{"compound": "distorted cubic TaN(100) without adsorbates", "system": "C atom (bonded to 3 H and Si) of intact adsorbed SiMe2(NMe2)2, coverage 0.65 per nm²", "method": "RPBE ΔSCF on r²SCAN+rVV10 geometries", "remark": "not checked against measurements; the thin slab distorts; the surface is metastable, as it has a lower form; partly dissociated, with a bond stretched by over 18%; the slab is probably too thin, so it may be 0.4 eV off; the hole is probably overscreened in this small cell", "work-function-corrected C 1s BE shift (adsorbate-free surface Φ added) relative to C bonded to 3 H and Si in gas-phase Me2Si(NMe2)2 [eV]": -1.08}
{"compound": "SiBr3N(CH3)2* dissociation to N(CH3)2* and SiBr3* on the silicon-terminated hexagonal MoSi2(10-11) surface", "method": "rev-vdW-DF2", "remark": "this method missed its lab check; a lower path, on which other bonds change too, may exist", "activation energy from the adsorbed reactant [eV]": 1.40, "transition-state energy relative to the gas-phase reactant [eV]": 0.67}
{"compound": "O2(ads) on TiN(100) with N/Ti termination", "method": "rev-vdW-DF2", "remark": "this method missed its lab check", "adsorption energy E_ads (negative = bound) [eV]": -3.03, "ΔE_form (ref. H2O(g) and H2(g)) [eV]": 1.82}
{"compound": "W", "space_group": "Im-3m", "system": "P on W's site", "method": "DFT-r2SCAN", "ΔV_rel, 216-site supercell [Å³]": -3.8, "distance from the point-defect atom to the closest tungsten atom [Å]": 2.73, "net atomic charge of the P defect atom from Bader analysis [e]": -0.93}
{"compound": "H3PO4-promoted hydrolytic cleavage of the Si–O bond of Si(NH2)2(OH)-OSiH3 (a cluster representing silicon oxynitride) in water", "system": "3 further explicit waters, etchant at 1 mol/L, associative path", "method": "ωB97M-V/SMD//B3LYP-D4", "remark": "this method missed its lab check", "ΔG(separated reactants → adduct Int4) at 25 °C [kJ/mol]": -44.9, "ΔG(TS5, Si-O breaking) at 25 °C relative to separated reactants [kJ/mol]": -21.6, "ΔG of the fifth intermediate (adduct) vs. separated reactants at 25 °C [kJ/mol]": -51.7, "Gibbs energy of the sixth transition state relative to the separated reactants (Si-O forms, 25 °C) [kJ/mol]": -7.9, "Gibbs free energy of intermediate 6 (adduct) relative to the separated reactants at 25 °C [kJ/mol]": -36.8, "Gibbs free energy change ΔG from the free reactants to the 7th intermediate (adduct) at 25 °C [kJ/mol]": -28.4}
{"compound": "gas-phase dissociative ionization e⁻ + TaCl3(OEt) → TaCl2(OEt)⁺ + Cl + 2 e⁻", "method": "r²SCAN-D4//ωB97X-D3(BJ)", "remark": "not checked against measurements", "thermochemical reaction threshold ΔE(0 K) [eV]": 11.09}
{"compound": "freestanding HfO2 membrane with (100) faces and 12 cation layers, derived from the antipolar orthorhombic Pbca polymorph", "system": "indexed on a 10.0 × 5.2 × 5.0 Å cell, bare", "method": "r²SCAN+rVV10", "remark": "the same calculation in HSE06 missed its lab check; the k-mesh can miss a band edge", "ionisation energy from the bulk band edge (mean of both faces) [eV]": 7.93}
{"compound": "AbA/CaC/AcA/CbC-stacked 4-layer MoS2", "system": "sites lettered from the bottom, anions in capitals", "method": "rev-vdW-DF2 with spin-orbit coupling", "remark": "not checked against measurements", "atom-averaged electrostatic potential of layer 2 minus that of layer 1 (counting from the bottom) [mV]": 69.8, "atom-averaged electrostatic potential of layer 3 minus that of layer 2 (counting from the bottom) [mV]": 0.0, "atom-averaged electrostatic potential of layer 4 minus that of layer 3 (counting from the bottom) [mV]": -69.8}
{"compound": "IGZO", "space_group": "P2/m", "system": "defect pair of antisite Zn on the Ga sublattice and N on the O site, Ga and Zn ordered in rows, charge +3, spin 1/2, on the O site with 1 Ga and 3 In at a mean 2.15 Å, about C1 symmetry, nucleus: N with 2 O at 1.34 to 1.35 Å and 1 In at 2.28 Å, part of the defect and with the most spin", "method": "DFT-HSE06", "isotropic part of the nitrogen-14 hyperfine tensor [MHz]": 42.3, "b(¹⁴N) in A∥ = a + 2b [MHz]": 38.5, "e²Qq/h (¹⁴N) [MHz]": 4.78, "quadrupolar asymmetry parameter η_Q": 0.35, "Voronoi spin population of the atom [electrons]": 0.625, "l = 0 projected spin population in the atom's PAW sphere [electrons]": 0.022}
{"compound": "gas-phase abstraction Al(CH3CH(CH3)O)(CH3)2 + CH3 → Al(CH3CH(CH2)O)(CH3)2 + CH4", "method": "transition-state theory with Eckart tunneling on r²SCAN-D4//ωB97X-D3(BJ)", "log₁₀ of the rate coefficient in cm³ molecule⁻¹ s⁻¹ at 100 °C in the high-pressure limit": -18.5, "log₁₀ of the rate coefficient in cm³ molecule⁻¹ s⁻¹ at 200 °C in the high-pressure limit": -17.7, "log₁₀ of the rate coefficient in cm³ molecule⁻¹ s⁻¹ at 300 °C in the high-pressure limit": -17.0, "log₁₀ of the rate coefficient in cm³ molecule⁻¹ s⁻¹ at 400 °C in the high-pressure limit": -16.5}
{"compound": "amorphous In-Ga oxide (In:Ga = 1:1)", "system": "Ga atom (bonded to 4 O; 3.79 Å from the defect) at interstitial H (charge +1; as a hydroxyl; nearest metals Ga at 2.4 Å, In at 2.6 Å, In at 2.6 Å, In at 2.9 Å and In at 3.2 Å)", "method": "DFT-r2SCAN", "remark": "not checked against measurements; a learned potential made the glass; without the cell's charged background, about 0.2 eV higher per unit of positive charge; with the core hole its sign may differ", "initial-state gallium 1s core-electron binding energy minus its mean value in the film without defects [eV]": 0.46, "initial-state Ga 1s core-level shift (CLS) from the same atom's binding energy in the pristine structure [eV]": 0.03}
{"compound": "aluminium oxide", "space_group": "R-3c", "system": "(10-10) surface plane, corundum-type structure, 12.4 Å slab, relaxed in the 1×1 cell, cut between atomic planes 1.15 Å apart, with O outermost on both sides, for the outermost O atom", "method": "DFT-r2SCAN", "remark": "may depend on the slab's thickness", "out-of-plane displacement Δz from the bulk site (positive outward) [Å]": 0.26, "lateral atomic relaxation from the bulk-truncated position [Å]": 0.46, "q_Bader [e]": -1.64, "closest O-Al contact [Å]": 1.762}
{"compound": "clean Mo(110) surface", "system": "reaction Mo(PhEt)2 → C16H19Mo* + H* (by C-H scission; Mo(PhEt)2 = bis(ethylbenzene)molybdenum) at a full inhibitor layer of aniline (bound by aniline → C6H6N* + ½ H2; 2.6 per nm²), less one molecule per cell,, 1.54 nm² cell", "method": "r²SCAN+rVV10", "remark": "a spectator ligand has slipped on or left its metal", "Bader charge of the reacting Mo atom at the transition state [e]": 0.24, "Bader charge of the reacting C atom at the transition state [e]": -0.38, "Bader charge of the reacting H atom at the transition state [e]": -0.12}
{"compound": "copper", "space_group": "Fm-3m", "system": "{100}-microfaceted close-packed step (A step) on the (111) surface, unreconstructed, one layer high", "method": "RPBE on rescaled PBEsol geometries", "remark": "not checked against measurements; not resolved from the numerical error", "prefactor A of the repulsive energy per unit length A/w² between steps a distance w apart [meV Å]": 26}
{"compound": "bulk LiF", "space_group": "Fm-3m", "system": "etch reaction LiF(s) + HCOOH(g) → Li(HCOO)(g) + HF(g)", "method": "HSE06-D3(BJ)//r²SCAN+rVV10", "remark": "only r2SCAN+rVV10 has a lab check's verdict", "overall reaction energy per atom removed [eV]": 2.67}
{"compound": "La-doped wurtzite Al0.75Sc0.25N with La on 12.5% of cation sites", "system": "stress-free, one quasi-random Al30Sc12La6N48 cell, uniform polarization reversal through the layered hexagonal structure", "method": "r²SCAN+rVV10", "remark": "this method missed its lab check; real films switch at far lower fields", "ideal coercive field from the steepest point of the switching energy profile, forward [MV/cm]": 21.4, "homogeneous-switching coercive field from the path's steepest slope, backward [MV/cm]": 25.8}
{"compound": "SiH3Cl* on Si-terminated TiSi2(021) (C49 phase, cell with a < c < b)", "method": "rev-vdW-DF2", "remark": "this method missed its lab check", "adsorption energy E_ads (negative = bound) [eV]": -0.41, "E_form (ref. SiH4(g), HCl(g), H2(g)) [eV]": -1.16}
{"compound": "oxidation of the Si-H bond in the SiGe cluster model Si(GeH3)F2-H by aqueous peracetic acid", "system": "3 further explicit waters, etchant at 1 mol/L, multistep oxidation", "method": "PBE0-D3(BJ)/SMD//B3LYP-D4", "remark": "this method missed its lab check", "Δ‡G at 25 °C (greatest increase from the reactants or any preceding local minimum) [kJ/mol]": 57.3, "per-bond log10 TST rate (rate in s⁻¹) for 1 M etchant at T = 25 °C": 2.8}
{"compound": "hydroxylated m-ZrO2(-111) slab carrying 4.5 bridging OH per nm²", "system": "reaction Ru(chd)(CO)3 → RuC9H8O3* (in which its C bonds to the surface's O; Ru(chd)(CO)3 = tricarbonyl(1,3-cyclohexadiene)ruthenium), 1.33 nm² cell", "method": "r²SCAN+rVV10", "remark": "not checked against measurements", "ΔE_rxn (separated reactants → adsorbed products) [eV]": -0.57}
{"compound": "reaction Ti(C6H6)2(g) + 1/2 [AlCl3]2(g) + 3/2 H2(g) → TiAl(s) + 2 C6H6(g) + 3 HCl(g)", "method": "ωB97M(2) with measured sublimation enthalpies and rev-vdW-DF2's formation energy of the solid", "remark": "the same calculation in ωB97M-V missed its lab check", "reaction enthalpy at 298 K [eV]": 2.93}
{"compound": "clean Ir(111) surface", "system": "C atom (bonded to 3 H and C; one of 2 alike) of intact adsorbed iPrOH, coverage 0.98 per nm²", "method": "r²SCAN ΔSCF on r²SCAN+rVV10 geometries", "C 1s binding energy (referenced to the Fermi level, calibrated to one measured line) [eV]": 284.36}
{"compound": "free-standing (110) film of 10 cation layers cut from zinc blende (F-43m) AlN", "system": "indexed on a 4.4 × 4.4 × 4.4 Å cell, 2×2 cell, with 5 H2O taken up on each face per 54 Å² cell", "method": "r²SCAN+rVV10", "remark": "not checked against measurements; sensitive to the arrangement of H", "size of the vacuum-level shift from one face to the other [eV]": 0.00, "Δ(E_vac − E_VBM) relative to the bare film (bulk VBM, mean of the two faces) [eV]": 0.20}
{"compound": "gaseous NbOBr2⁻", "system": "triplet, anion of: dibromooxoniobium", "method": "B2GP-PLYP-D3(BJ)//ωB97X-D3(BJ)", "remark": "the singlet is spin-contaminated, so the true gap may differ much", "triplet-to-singlet electronic energy change [eV]": 0.17}
{"compound": "water attack on cluster-modeled GaAs (Ga(OH)2(H2O)-AsH2) with Ga-As bond rupture in aqueous solution", "system": "no further explicit waters, etchant at 1 mol/L, hydrolysis", "method": "ωB97M-V/C-PCM//B3LYP-D4", "remark": "this method missed its lab check; includes the metal's uptake of water; the metal may hold too few waters", "ΔG of the reactant complex vs. separated reactants (25 °C) [kJ/mol]": 0.7, "Gibbs energy of the first transition state relative to the separated reactants (2 H transfers, 25 °C) [kJ/mol]": 103.3, "ΔG of INT relative to isolated reactants at 25 °C (bond uncleaved, no new non-water ligand on the metal) [kJ/mol]": 44.3, "G_rel of the product complex (25 °C, reference: infinitely separated reactants) [kJ/mol]": 32.1}
{"compound": "cobalt", "space_group": "P6_3/mmc", "system": "isolated [0001] wire in vacuum, 0.85 nm in diameter,, 22 atoms per repeat", "method": "DFT-PBEsol", "proportion of bulk bonds up to 2.92 Å long missing from the unrelaxed as-cut structure [%]": 27, "share of atoms with fewer nearest neighbours than in the bulk (ideal cut) [%]": 82}
{"compound": "clean Ni(100) surface after uptake of 25.0 H atoms/nm²", "system": "0.96 nm² cell", "method": "r²SCAN+rVV10", "remark": "a rebuilt layer, which a real surface needn't reach; its electronic state is in doubt", "Bader charge state (average net charge) of newly added H attached to 3 Ni [e]": -0.27, "average H-Ni distance for added H with 3 bonded Ni neighbors [Å]": 1.700}
{"compound": "gaseous WF3", "system": "10 Pa in 100 Pa of N2", "method": "unimolecular rate theory on r²SCAN-D4//PBE0-D3(BJ)", "remark": "the same calculation in ωB97M-V missed its lab check on main-group rates; the program warned about an electronic state; spin-orbit coupling is treated only roughly; a ground state's spin is unsure", "common logarithm of the upper bound to the total one-step unimolecular thermal decomposition rate in s⁻¹ at 100 °C": -65.5, "common logarithm of the upper bound to the total one-step unimolecular thermal decomposition rate in s⁻¹ at 200 °C": -48.8, "common logarithm of the upper bound to the total one-step unimolecular thermal decomposition rate in s⁻¹ at 300 °C": -38.0, "common logarithm of the upper bound to the total one-step unimolecular thermal decomposition rate in s⁻¹ at 400 °C": -30.5}
{"compound": "bulk CuCl2 crystal", "space_group": "C2/m", "system": "etch reaction CuCl2(s) + HBr(g) → CuClBr(g) + HCl(g)", "method": "HSE06-D3(BJ)//r²SCAN+rVV10", "remark": "only r2SCAN+rVV10 has a lab check's verdict", "overall reaction energy per atom removed [eV]": 1.89}
{"compound": "amorphous In-Zn oxide (In:Zn = 2:1)", "system": "O atom (bonded to 2 In and 2 Zn at 1.92 to 2.39 Å), defect-free, quenched sample 1", "method": "r²SCAN with semicore states", "remark": "such values missed their lab check; a learned potential made the glass", "NQCC C_Q for ¹⁷O [MHz]": 1.43}
{"compound": "α-quartz silicon dioxide", "system": "defect pair of the Si vacancy and As on the Si site, charge 0, spin 1/2, about C1 symmetry, nucleus: O with 2 Si at 1.67 Å, part of the defect, 2.88 Å from the atom with the most spin", "method": "DFT-HSE06", "¹⁷O hyperfine coupling (A_xx + A_yy + A_zz)/3 [MHz]": 0.59, "anisotropic ¹⁷O hyperfine coupling constant b (A∥ = a + 2b) [MHz]": -0.33, "¹⁷O C_Q [MHz]": -7.93, "quadrupolar asymmetry parameter η_Q": 0.03, "Voronoi spin population of the atom [electrons]": -0.001}
{"compound": "the gas-phase reaction CHCCHCO → CHCCH + CO", "method": "RPBE//PBE0-D3(BJ)", "remark": "not checked against measurements", "molar reaction enthalpy at 298 K [kJ/mol]": 219.4}
{"compound": "isolated system of one neutral zinc atom and one neutral tellurium atom", "system": "lowest electronic state found, spin-unrestricted", "method": "scalar-relativistic PBE0", "remark": "unlike r2SCAN's", "net number of unpaired spins at a separation of 0.4 Å": 2, "net number of unpaired spins at a separation of 0.45 Å": 2, "net number of unpaired spins at a separation of 0.6 Å": 0.00}